r²SCAN run on Ti2ZnIn2 [Cmmm] finished: nearest-neighbour Ti–Zn distance = 2.75 Å, NN In–In separation = 2.96 Å
r²SCAN run on MgAu5As [P4/mmm] finished: nearest-neighbour Au–As distance = 2.73 Å, NN Au–Au separation = 2.88 Å, nearest-neighbour Mg–Au distance = 2.88 Å
r2SCAN+rVV10 run on rhombohedral Bi₆GeTe₁₀ [R3̄m] finished: nearest-neighbour Ge–Te distance = 3.01 Å, nearest-neighbour Bi–Te distance = 3.06 Å
r²SCAN run on Mg2CoRuP2 [Ibam] finished: nearest-neighbour Co–P distance = 2.28 Å, nearest-neighbour Ru–P distance = 2.37 Å, nearest-neighbour Mg–P distance = 2.62 Å
r²SCAN run on monoclinic BiTaO₄ [C2/c] finished: nearest-neighbour Ta–O distance = 1.94 Å, nearest-neighbour Bi–O distance = 2.34 Å
r2SCAN+rVV10 run on orthorhombic Rb₂LiPbI₅ [Cmc2₁] finished: nearest-neighbour Li–I distance = 2.67 Å, nearest-neighbour Pb–I distance = 3.15 Å, nearest-neighbour Rb–I distance = 3.56 Å
r2SCAN+rVV10 run on triclinic VSbF₁₀ [P1̄] finished: nearest-neighbour V–F distance = 1.68 Å, nearest-neighbour Sb–F distance = 1.86 Å
r²SCAN run on orthorhombic Sr₂Pt₈As [Amm2] finished: nearest-neighbour Pt–As distance = 2.32 Å, NN Pt–Pt separation = 2.66 Å, nearest-neighbour Sr–Pt distance = 3.10 Å
r²SCAN run on InTi4S8 [F-43m] finished: nearest-neighbour Ti–S distance = 2.38 Å, nearest-neighbour In–S distance = 2.45 Å
r2SCAN+rVV10 run on monoclinic RbCuHgSe₂ [P2/c] finished: nearest-neighbour Cu–Se distance = 2.26 Å, nearest-neighbour Hg–Se distance = 2.65 Å, nearest-neighbour Rb–Se distance = 3.45 Å
r²SCAN run on tetragonal KBaPuO₄ [I4mm] finished: nearest-neighbour Pu–O distance = 1.99 Å, nearest-neighbour Ba–O distance = 2.61 Å, nearest-neighbour K–O distance = 2.66 Å
r2SCAN+rVV10 run on monoclinic K₃AmAs₂S₈ [C2/c] finished: nearest-neighbour As–S distance = 2.13 Å, nearest-neighbour Am–S distance = 2.86 Å, nearest-neighbour K–S distance = 3.10 Å
r2SCAN+rVV10 run on triclinic CsKSiOS₂ [P1̄] finished: nearest-neighbour Si–O distance = 1.71 Å, nearest-neighbour Si–S distance = 2.07 Å, nearest-neighbour K–O distance = 2.65 Å, nearest-neighbour Cs–O distance = 3.18 Å
r²SCAN run on Gd6Ni2Sn [Immm] finished: NN Ni–Ni separation = 2.53 Å, nearest-neighbour Gd–Ni distance = 2.80 Å, nearest-neighbour Gd–Sn distance = 3.11 Å
r²SCAN run on orthorhombic AuSn [Fddd] finished: nearest-neighbour Au–Sn distance = 2.82 Å
r²SCAN run on orthorhombic Sc₂ZrFe₄Ge₄ [Immm] finished: NN Fe–Fe separation = 2.41 Å, nearest-neighbour Fe–Ge distance = 2.42 Å, nearest-neighbour Sc–Ge distance = 2.78 Å, nearest-neighbour Zr–Ge distance = 2.84 Å